Simulation summary

ωB97M-V/SMD//B3LYP-D4 gives the second intermediate in the aqueous cleavage of the Si-Si bond of SiH(GeH3)2-SiH3 (a cluster model of SiGe) by F⁻ (3 further explicit waters, etchant at 1 mol/L, associative path; at this point: with the bond broken and a new group on the center) an intrinsic atomic orbital charge on the central Si of 0.80 e, an intrinsic atomic orbital charge on the leaving Si of -0.30 e and a Si-F Wiberg bond order (new bond) of 0.53.
ωB97M-V/SMD//B3LYP-D4 gives the third transition state in the aqueous cleavage of the Si-Si bond of SiH3-SiH3 (a cluster model of silicon) by HO2⁻ (keeping its O-O bond) (3 further explicit waters, etchant at 1 mol/L, associative path; at this point: 2 H transfers) an intrinsic atomic orbital charge on the central Si of 1.01 e and an intrinsic atomic orbital charge on the leaving Si of -0.02 e.
ωB97M-V/SMD//B3LYP-D4 gives the intermediate in the aqueous cleavage of the Si-Si bond of SiH(GeH3)2-SiH3 (a cluster model of SiGe) by water (3 further explicit waters, in pure water, direct path with no adduct; at this point: with the bond broken and a new group on the center) an intrinsic atomic orbital charge on the central Si of 0.73 e, an intrinsic atomic orbital charge on the leaving Si of -0.21 e and a Si-O Wiberg bond order (new bond) of 0.73.
ωB97M-V/SMD//B3LYP-D4 gives the third transition state in the aqueous cleavage of the Si-Si bond of Si(OH)F-Si on an edge of a ten-atom cage cut from silicon and capped with H, as on a (100) face (a cluster model of silicon) by HF2⁻ (3 further explicit waters, etchant at 1 mol/L, associative path; at this point: H transfer) an intrinsic atomic orbital charge on the central Si of 1.65 e and an intrinsic atomic orbital charge on the leaving Si of -0.27 e.